With DFT (PBEsol), we obtain for the band of the umbrella of SiH3 bonded to O (mixed with the Si-O stretch of O bonded to Hf and Si; one mode per cell) at the reacting site after the step Hf-O-H* + SiH3(NiPr2) → Hf-O-SiH3* + HNiPr2 (earlier: HfCl4 binds at O-H and loses Cl as HCl, then H2O replaces the grafted group's Cl with OH, releasing HCl (three times)) on hydroxylated α-cristobalite SiO$_2$(101) (single silanols, 4.9 OH/nm²) (in-plane cell area of 1.6 nm²) (remark: not checked against measurements; the product may have lower forms) an absolute IR intensity A per cell (E-field perpendicular to the surface) of 260 km/mol.
With HSE06 hybrid DFT, we obtain for the point defect Se$_\text{As}$ in ordered AlSb$_{0.5}$As$_{0.5}$ (space group P$\bar{4}$m2) (atomically ordered alloy, each species in equilibrium with its pure elemental phase) (remark: not checked against measurements) a defect formation energy at mid-gap of -0.24 eV, a favored charge state for the Fermi level at the gap center of 1 e and a formation energy E$_f$ of the defect with charge +1 for a Fermi level at the top of the valence band of -0.92 eV.